Calculated properties

Calculations on Al3B2As4Sb (Cm) with DFT-PBEsol yield a direction-averaged hole mass m$_h$ (harmonic mean) of 0.219 m0.

Calculations on WC2 (R-3m) with DFT-PBEsol yield a D(E) averaged from about 0.2 eV below to about 0.2 eV above E$_F$ of 0.258 states/eV per atom, a Fermi-surface average of v$_F$ of 9.513 10⁵ m/s, a shear modulus (VRH average) of 99.58 GPa, a polycrystalline Young's modulus (Hill) of 276.0 GPa, a stiffness matrix element C11 of 754.5 GPa and a stiffness matrix element C12 of 155.0 GPa.

With DFT (r2SCAN), we obtain for Rh$_5$CuAl$_6$ (Cmmm) a D(E) averaged from about 0.4 eV below to about 0.4 eV above E$_F$ of 0.362 states/eV per atom, a shear modulus (VRH average) of 75.99 GPa, a polycrystalline Young's modulus (Hill) of 202.2 GPa, a Poisson's ratio (Voigt–Reuss–Hill average) of 0.331, an isotropic aggregate V$_P$ of 6.222 km/s and an aggregate shear-wave velocity V$_S$ of 3.129 km/s.

With SOGGA, we obtain for GeSe$_3$ (P2$_1$/m) (remark: doubtful: it includes the strain energy of another functional's geometry) a formation energy per atom of -0.06 eV/atom.

Calculations on α-dimagnesium tricarbide with DFT (r2SCAN) yield an effective mass of electrons of 0.46 m0.

With DFT (r2SCAN), we obtain for SrPb5Te6 (C2/m) (+3% biaxial strain in the (001) plane) a direction-averaged hole mass m$_h$ (harmonic mean) of 0.201 m0, an energy difference ΔE with respect to the unstrained lattice of 10.81 meV per atom and a mean in-plane stress (negative in compression) of 1.606 GPa.

With DFT-PBEsol, we obtain for CdHgZn4S6 (P3m1) a shear modulus (VRH average) of 25.73 GPa, a polycrystalline Young's modulus (Hill) of 68.76 GPa, a stiffness matrix element C11 of 101.5 GPa, a stiffness matrix element C12 of 52.42 GPa and a stiffness matrix element C13 of 47.25 GPa.

With r2SCAN+D3(BJ), we obtain for KSbI$_4$ (C2/m) (under biaxial strain of +1.5% in the (100) plane, other dimensions fixed) an energy difference ΔE with respect to the unstrained lattice of 1.599 meV per atom and a mean in-plane stress (negative in compression) of 0.410 GPa.

Calculations on LaPtSi$_2$ (Cmcm) with DFT-PBEsol yield a formation energy per atom of -1.10 eV/atom.

With DFT (r2SCAN), we obtain for PuGa$_3$ (Pm$\bar{3}$m) (remark: doubtful: the cells may be in different spin or electronic states, so their differences needn't come from the stated change) a D(E) averaged from about 0.4 eV below to about 0.4 eV above E$_F$ of 1.046 states/eV per atom and a largest local magnetic moment (spin contribution) of 5.077 μB.

Calculations on ZnSnS$_3$ (R$\bar{3}$) with MACE-MPA-0 (machine-learned potential) (remark: without LO-TO splitting) yield a highest Γ-point phonon frequency of 321 cm⁻¹.

Calculations on Hf$_4$Ru$_5$Li (P4/mmm) with MACE-MPA-0 (machine-learned potential) yield a formation energy per atom of -0.58 eV/atom.

With SevenNet-0 (machine-learned potential), we obtain for Hf$_5$ZrSn$_2$Ge (Amm2) (-2.4% uniaxial strain parallel to [010]) an average volume per atom of 21.6 Å³ per atom.

With hybrid DFT (HSE06), we obtain for Nb3CrAl2B2 (P3m1) an average volume per atom of 14.1 Å³ per atom.

With DFT-PBEsol, we obtain for Cd2PtSSe2 (P-3m1) (remark: without LO-TO splitting) a highest Γ-point phonon frequency of 186 cm⁻¹.

Calculations on Rh2GaAs (Pmc21) with MACE-MPA-0 (machine-learned potential) yield a compression modulus of 136 GPa.